Computed values

Formula	Space group	Method	Result
V4Sb2H	I4/mmm	DFT-PBEsol	ΔHf -0.17 eV atom⁻¹
Ni9 O10	P4/m, No. 83	r2SCAN+U	density 6.40 g/cc; N(EF) 0.29 per eV per atom
Lu1 Mn2	Cmcm, No. 63	DFT (r2SCAN)	mean atomic volume 18.9 Å³ per atom
I1 P1 Y1	P21/c, No. 14	rVV10	ΔHf -1.22 eV atom⁻¹